Compound  Case  Functional  Remark  Result
amorphous SiO2 with 4.1 OH per nm²  reaction O-H* + MoCl5 → O-MoCl4* + HCl at a full inhibitor layer of trimethoxy(propyl)silane (bound by Si(nPr)(OMe)3 + H* → SiC5H13O2* + CH4O; 2.8 per nm²), 1.45 nm² cell, gas at 10 Pa  transition-state theory on r2SCAN+rVV10  not checked against measurements; a higher saddle may lie on the way; one patch of a glass that a learned potential made; the slab has a lower form; with estimated vibrations  log10 of the net turnover frequency in s⁻¹ at 250 °C, neglecting competing reactions -24.5; log10 of the net turnover frequency in s⁻¹ at 400 °C, neglecting competing reactions -19.2; log10 of the net turnover frequency in s⁻¹ at 550 °C, neglecting competing reactions -15.8
a-Si3N4 with 4.3 NH2/nm² and 4.3 NH/nm²  reaction [C2H4S2]H* + HfCl4 → [C2H4S2]HfCl3* + HCl at a full inhibitor layer of 1,2-ethanedithiol (bound by ethanedithiol + NH2* → C2H5S2* + NH3; 3.4 per nm²), surface cell area 1.16 nm², p = 10 Pa  transition-state theory on ωB97M-V//r2SCAN+rVV10  not checked against measurements; its edge-sharing tetrahedra may be unusually reactive; one patch of a glass that a learned potential made; the reference layer relaxed to a lower form; the slab has a lower form; with estimated vibrations  log10 of the net turnover frequency in s⁻¹ at 150 °C, neglecting competing reactions -0.9; log10 of the net turnover frequency in s⁻¹ at 250 °C, neglecting competing reactions 0.3; log10 of the net turnover frequency in s⁻¹ at 350 °C, neglecting competing reactions 0.2
a-Al2O3 with an OH site density of 7.2 sites/nm²  reaction MoCl5 → MoCl4* + Cl* at a full inhibitor layer of butylsilane (bound by SiH3(nBu) + H* → SiC4H11* + H2; 2.7 per nm²), surface cell area 1.11 nm², p = 10 Pa  transition-state theory on HSE06-D3(BJ)//r2SCAN+rVV10  not checked against measurements; an unconfirmed saddle; one patch of a glass that a learned potential made; the product can fall back, so it assumes a further step that takes 1 s; the slab has a lower form; with estimated vibrations  log10 of the net turnover frequency in s⁻¹ at 250 °C, neglecting competing reactions -6.7; log10 of the net turnover frequency in s⁻¹ at 400 °C, neglecting competing reactions -8.3; log10 of the net turnover frequency in s⁻¹ at 550 °C, neglecting competing reactions -9.3
bare Ru(0001) surface  reaction Ru(EtCp)2 → C14H17Ru* + H* (by C-H scission; Ru(EtCp)2 = bis(ethylcyclopentadienyl)ruthenium) at a full inhibitor layer of butanethiol (bound by BuSH → C4H9S* + ½ H2; 5.7 per nm²), less one molecule per cell,, surface cell area 1.57 nm², p = 10 Pa  transition-state theory on optB88-vdW//r2SCAN+rVV10  not checked against measurements; an unconfirmed saddle; assumes that the H is carried off; with estimated vibrations  log10 of the net turnover frequency in s⁻¹ at 150 °C, neglecting competing reactions -2.0; log10 of the net turnover frequency in s⁻¹ at 250 °C, neglecting competing reactions -1.9; log10 of the net turnover frequency in s⁻¹ at 350 °C, neglecting competing reactions -1.8
a-HfO2 with an OH site density of 6.7 sites/nm²  reaction Hf(NO3)4 → Hf(NO3)3* + NO3*, surface cell area 1.19 nm², p = 10 Pa  transition-state theory on optB88-vdW//r2SCAN+rVV10  r2SCAN+rVV10 missed its lab check on sticking probabilities; a higher saddle may lie on the way; a lower, reacted state exists; one patch of a glass that a learned potential made; the product can fall back, so it assumes a further step that takes 1 s  log10 of the net turnover frequency in s⁻¹ at 150 °C, neglecting competing reactions 3.3; log10 of the net turnover frequency in s⁻¹ at 250 °C, neglecting competing reactions 2.8; log10 of the net turnover frequency in s⁻¹ at 350 °C, neglecting competing reactions 2.5; log10 of the net turnover frequency in s⁻¹ at 450 °C, neglecting competing reactions 1.5
bare W(110)  reaction Hf(NMe2)4 → Hf(NMe2)3* + NMe2* (Hf(NMe2)4 = tetrakis(dimethylamido)hafnium) at a full inhibitor layer of methanethiol (bound by MeSH → CH3S* + ½ H2; 8.1 per nm²), 1.48 nm² cell, gas at 10 Pa  transition-state theory on rev-vdW-DF2//r2SCAN+rVV10  not checked against measurements; from a constrained structure, not a true saddle; the final products' energy is unknown; with estimated vibrations  log10 of the net turnover frequency in s⁻¹ at 150 °C, neglecting competing reactions -63.9; log10 of the net turnover frequency in s⁻¹ at 250 °C, neglecting competing reactions -53.1; log10 of the net turnover frequency in s⁻¹ at 350 °C, neglecting competing reactions -45.7